DFT results

ordered Hf₀.₅Zr₀.₅N [P-6m2, #187] (+0.8% equibiaxial strain in (0001)) was studied in DFT (PBE) (remark: doubtful), where its ⟨v_F⟩ equals 4.591 10⁵ m/s.

CsCl-type MoTa was studied in optB88-vdW (remark: doubtful), where its ⟨v_F⟩ equals 7.860 10⁵ m/s.

Al₃Co [Pm-3m, #221] (+2.4% strain applied along the [111] axis) was studied in DFT (PBEsol) (remark: doubtful), where its ⟨v_F⟩ equals 5.417 10⁵ m/s.

In3Ga [Cmmm] (at 2 GPa) was studied in DFT (PBE) (remark: doubtful), where its ⟨v_F⟩ equals 10.48 10⁵ m/s.

Within PBE+D3(BJ), body-centered cubic Mg (remark: doubtful) is found to have a ⟨v_F⟩ of 10.95 10⁵ m/s.

Within DFT (PBEsol), L11 CuNi (+3% strain applied along the [0001] axis) is found to have a ⟨v_F⟩ of 3.580 10⁵ m/s, a largest single-site spin moment (m_max) of 0.145 μB, a total energy per atom referenced to zero strain of 8.350 meV atom⁻¹ and a uniaxial tensile stress (negative in compression) of 8.381 GPa.

Within PW91, CoAgZn2 [P4/mmm] (-0.5% biaxial strain in the (001) plane) is found to have a ⟨v_F⟩ of 4.593 10⁵ m/s.

Within rVV10, GaGe [P6₃mc, #186] (at the lattice parameters of SnGe) (remark: doubtful) is found to have a ⟨v_F⟩ of 4.334 10⁵ m/s.

CdSnSe₂ [P4/mmm, #123] (+1.2% strain applied along the [001] axis) was studied in DFT (PBE) (remark: doubtful), where its ⟨v_F⟩ equals 6.617 10⁵ m/s.

half-Heusler NiErSb [F-43m, #216] was studied in DFT (PBE), where its ⟨v_F⟩ equals 0.343 10⁵ m/s and its largest single-site spin moment (m_max) equals 2.598 μB.

Within DFT (r2SCAN), AlSn₃ [P4/mmm, #123] (at the lattice parameters of In₃Al) (remark: doubtful) is found to have a ⟨v_F⟩ of 10.75 10⁵ m/s.

Within DFT (PBEsol), NiPtRu₂ [P3m1, #156] (-1.5% equibiaxial strain in (0001)) is found to have a ⟨v_F⟩ of 3.218 10⁵ m/s, a total energy per atom referenced to zero strain of 10.61 meV atom⁻¹ and an average in-plane stress (σ_xx + σ_yy)/2 (tensile > 0) of -8.924 GPa.

In₃Au [Immm, #71] (at the lattice parameters of CuIn₃) was studied in r2SCAN+rVV10 (remark: doubtful), where its ⟨v_F⟩ equals 11.63 10⁵ m/s.

Within DFT-LDA, GdBa [Pm-3m, #221] is found to have a ⟨v_F⟩ of 1.374 10⁵ m/s and a largest single-site spin moment (m_max) of 6.831 μB.

TiNaNBr [R3m, #160] was studied in DFT (PBE), where its ⟨v_F⟩ equals 1.667 10⁵ m/s and its largest single-site spin moment (m_max) equals 0.821 μB.

Within SCAN, B2 PdMg (remark: doubtful) is found to have a ⟨v_F⟩ of 6.206 10⁵ m/s.

ordered Si₀.₅Sn₀.₅ [Fm-3m, #225] was studied in DFT (PBEsol), where its ⟨v_F⟩ equals 12.91 10⁵ m/s and its structural energy difference relative to the P-3m1 form equals 43.37 meV atom⁻¹.

Within optB86b-vdW, ZrTiSi2 [P2/m] (on the lattice of ZrTiGe2) (remark: doubtful) is found to have a ⟨v_F⟩ of 2.995 10⁵ m/s.

Within DFT-LDA, L12-ordered AgCu₃ (remark: doubtful) is found to have a ⟨v_F⟩ of 8.591 10⁵ m/s.

Co₃Ir [Pm-3m, #221] was studied in DFT (PBEsol) (remark: doubtful), where its ⟨v_F⟩ equals 2.820 10⁵ m/s, its spin polarisation near the Fermi level equals -27.40 % and its largest single-site spin moment (m_max) equals 1.593 μB.

ZnSnS2 [P4mm] was studied in optB86b-vdW, where its ⟨v_F⟩ equals 4.185 10⁵ m/s.

Within DFT (PBE), ordered Ta₀.₅Nb₀.₅P [P3m1, #156] is found to have a ⟨v_F⟩ of 2.227 10⁵ m/s.

Within DFT-LDA, LiIn3 [Pm-3m] (remark: doubtful) is found to have a ⟨v_F⟩ of 12.02 10⁵ m/s.

Within DFT (PBEsol), CdCoO2 [R3m] (remark: not the ground state) is found to have a ⟨v_F⟩ of 1.145 10⁵ m/s and a largest single-site spin moment (m_max) of 2.396 μB.

B1 AgF was studied in AM05, where its ⟨v_F⟩ equals 2.031 10⁵ m/s.

NiAs-type NiTe [P63/mmc] (-0.5% biaxial strain in the (0001) plane) was studied in DFT (PBEsol) (remark: doubtful), where its ⟨v_F⟩ equals 4.941 10⁵ m/s.

CaSnPb2 [P4/mmm] was studied in AM05 (remark: doubtful), where its ⟨v_F⟩ equals 5.741 10⁵ m/s.

Within r2SCAN+D3(BJ), InBi [P4/nmm] (+1.5% biaxial strain in the (001) plane) (remark: doubtful: the k-mesh, or the interpolation on it, may be too coarse) is found to have a ⟨v_F⟩ of 6.586 10⁵ m/s.

Within DFT (PBEsol), GaInNSb [P3m1, #156] (remark: doubtful) is found to have a ⟨v_F⟩ of 3.924 10⁵ m/s.

cubic ReO3 [Pm-3m] (+1% biaxial strain in the (110) plane) was studied in TPSS, where its ⟨v_F⟩ equals 8.375 10⁵ m/s, its total energy per atom referenced to zero strain equals 3.398 meV atom⁻¹ and its average in-plane stress (σ_xx + σ_yy)/2 (tensile > 0) equals 4.275 GPa.

In₂Au [P-3m1, #164] was studied in DFT-LDA (remark: doubtful), where its ⟨v_F⟩ equals 10.91 10⁵ m/s.

NiAs-type MoN [P63/mmc] was studied in DFT-LDA (remark: doubtful), where its ⟨v_F⟩ equals 3.769 10⁵ m/s.